Simulation summary

## Ta4GaSe8 (space group F-43m, no. 216), niobium replacing tantalum (NbTa), 6.25% Nb-doped
PBE results
remark: doubtful: the cells may differ in a second way, such as a distortion that only some of them made, so their differences needn't come from the stated change
D(E) averaged from about 0.4 eV below to about 0.4 eV above EF: 0.363 states/eV per atom

## CuZnO2 (space group P3m1)
r2SCAN results
remark: doubtful
D(E) averaged from about 0.4 eV below to about 0.4 eV above EF: 0.686 states/eV per atom

## Zr6NiTe2 (space group P-62m)
PBE results
D(E) averaged from about 0.4 eV below to about 0.4 eV above EF: 0.747 states/eV per atom

## antiperovskite GaMn3C
AM05 results
remark: doubtful: the k-mesh, or the interpolation on it, may be too coarse
D(E) averaged from about 0.4 eV below to about 0.4 eV above EF: 0.951 states/eV per atom
spin polarisation of the electronic states near the Fermi level: -28.54 %

## NbWSi4 (space group I4_1/amd, no. 141)
PW91 results
D(E) averaged from about 0.4 eV below to about 0.4 eV above EF: 0.270 states/eV per atom

## MoTiLa2N4 (space group P-6m2, no. 187), neutral titanium on the molybdenum site (TiMo), supercell of 32 atoms
LDA (VWN) results
D(E) averaged from about 0.4 eV below to about 0.4 eV above EF: 0.237 states/eV per atom

## RhTe2 (rhodium ditelluride) (space group Pa-3, no. 205), neutral rhodium on the tellurium site (RhTe), supercell of 24 atoms
PBEsol results
D(E) averaged from about 0.4 eV below to about 0.4 eV above EF: 0.627 states/eV per atom

## MoNb2N3 (space group P-6m2, no. 187), carbon replacing nitrogen (CN) (next to 3 Mo and 3 Nb), 1 of 12 replaced
PBE results
D(E) averaged from about 0.4 eV below to about 0.4 eV above EF: 0.243 states/eV per atom

## InBi (space group F-43m)
PBE results
D(E) averaged from about 0.4 eV below to about 0.4 eV above EF: 0.133 states/eV per atom

## IrCo2Ni3Al6 (space group Fmmm), Rh substituting for Ni (8-fold site), 1 in 6
revTPSS results
D(E) averaged from about 0.4 eV below to about 0.4 eV above EF: 0.434 states/eV per atom
spin polarisation of the electronic states near the Fermi level: -1.03 %

## HfZrTiN3 (space group P3m1), O substituting for N (next to 3 Hf and 3 Ti), 1 in 12
PBE+rVV10L+U results
D(E) averaged from about 0.4 eV below to about 0.4 eV above EF: 0.357 states/eV per atom

## Zn3Pd (space group P-6m2, no. 187)
PBEsol results
D(E) averaged from about 0.4 eV below to about 0.4 eV above EF: 0.368 states/eV per atom